First-principles data

With PBEsol ΔSCF on r²SCAN+rVV10 geometries, we obtain for a Cl atom (in Cl2Si; bonded to Si; one of 2 alike) of reacted SiCl4 (split into Cl2Si (on N) and 2 × Cl (on Si)) on clean β-Si3N4(10-10) slab (coverage 0.76 per nm²) (remark: not checked against measurements; other products may be lower) a core-level Cl 2p3/2 binding-energy shift (relative to Cl bonded to Si in gaseous SiCl4) of -1.03 eV.